DFT results

[r2SCAN] FeSi-type OsSi (P213): median optical transition energy = 3.418 eV
[HSE06] WN2 (P6422), (11-20) surface, 12.6 Å film: WF = 5.4 eV
[N12] indium tantalate(001) slab (C2/m), 19.9 Å thick film: theoretical minimum vertical band gap = 3.045 eV
[SevenNet-l3i5 (machine-learned potential)] MgZn2S3 (Cm), Cd substituting for Zn, 1 in 10: energy of substitution = 0.4 eV
[r2SCAN] K3Ir2O6 (R-3), neutral Ir vacancy (site 2 of 3), 44-atom cell, from the pure elements (remark: doubtful: the cells may be in different spin or electronic states, so their differences needn't come from the stated change): ΔEf = 2.2 eV
[PBEsol] Y2IrSi2, (100) film, about 13 Å thick (on the ordered crystal's own axes), with La for the outermost Y: density of states within about 0.2 eV of the Fermi energy = 0.617 states/eV per atom
[HSE06] hexagonal lanthanum bromide(0001) slab, 11.1 Å thick film: surface energy per unit area = 0.3 J m⁻²
[HSE12] Sr2TeBr2 (P-3m1), (11-20) surface, 4.7 Å film: CBM depth below vacuum = 2.0 eV